At the hybrid DFT (HSE06) level, Li4SiGeTe6 (space group Pmm2, orthorhombic) (superlattice, 1/1 stacking) shows a crystal density of 4.160 g/cm^3, a mean nearest-neighbour (NN) spacing of 2.591 angstrom, a lattice parameter a of 4.223 angstrom, a b of 13.11 angstrom, a unit cell dimension c of 6.449 angstrom and an average distance from Si to its 4 nearest neighbors of 2.553 angstrom.

According to PET-OMat-S (machine-learned potential), AgRuRh2Co2 (space group Pm) (2 + 2 superlattice) has an arithmetic mean of the Voigt and Reuss shear moduli of 75.79 GPa, an aggregate Young's modulus Y (VRH) of 195.9 GPa, a Poisson's ratio (Hill) of 0.292, a polycrystalline longitudinal elastic wave velocity v_l of 4.909 km s⁻¹, a transverse wave speed c_T in a polycrystalline solid of 2.659 km s⁻¹ and an elastic-constant Debye temperature T_D of 368.7 K.

According to DFT (r2SCAN), Y2Pt2NiPdIn2 (space group P3m1, trigonal) (superlattice, 1/1 stacking) has a crystal density of 10.18 g/cm^3, a mean nearest-neighbour (NN) spacing of 2.772 angstrom, a lattice parameter a of 4.521 angstrom, a unit cell dimension c of 8.872 angstrom, an average distance from Pd to its 11 nearest neighbors of 2.952 angstrom and an average distance from Ni to its 11 nearest neighbors of 2.886 angstrom.

At the DFT (r2SCAN) level, Pt2Co3Cu3 (space group R-3m) (1 + 1 superlattice) shows a magnetic moment of 0.82 μB per atom.

At the TPSS level, Al2SeSCl2 (space group Pm, monoclinic) shows a photon energy at which the absorption coefficient reaches 10 μm⁻¹ of 4.689 eV, a reflectance at 589 nm of 12.65 %, a refractive index at 589 nm of 2.104, an imaginary part of the refractive index at 589 nm of 0.000, a refractive index at 193 nm of 2.241 and an imaginary part of the refractive index at 193 nm of 1.524.

At the SevenNet-0 (machine-learned potential) level, Ru2Pt3 (space group R-3m) shows a C44 of 53.66 GPa, a highest Γ-point phonon frequency of the simulation cell of 217.9 cm^-1, a Poisson's ratio (Hill) of 0.380, a polycrystalline longitudinal elastic wave velocity v_l of 4.407 km s⁻¹, a transverse wave speed c_T in a polycrystalline solid of 1.942 km s⁻¹ and an elastic-constant Debye temperature T_D of 264.1 K.

According to PBEsol+DMFT, MnSeS (space group P-3m1, trigonal) (superlattice, 4/4 stacking) has a largest local d moment surviving at long times in the paramagnet of 3.025 μ_B and a maximum instantaneous local moment of a d shell of 3.279 μ_B.

At the TPSS level, Hf2IrPdSi2 (space group Pmc21, orthorhombic) (superlattice, 1/1 stacking) shows a DOS within ~0.4 eV of E_F of 0.509 states/eV per atom.

According to WC, SrY2S4 (space group P2/m, monoclinic) has a calculated electronic band gap of 1.48 eV. Experimentally, SrY2S4 (orthorhombic, Pnma) has a band gap of 3.1 eV.

According to DFT (r2SCAN), TaMoC2 (space group P-6m2, hexagonal) (superlattice, 1/1 stacking) has a mean atomic volume of 10.9 Å³/atom.

At the MACE-MPA-0 (machine-learned potential) level, Rh2SnSiS2 (space group P-1, triclinic) (superlattice, 4/4 stacking) shows a bulk modulus B of 118 GPa.

At the DFT (r2SCAN) level, Ta5Ru (space group C2/m, monoclinic) shows a DOS within ~0.4 eV of E_F of 0.715 states/eV per atom.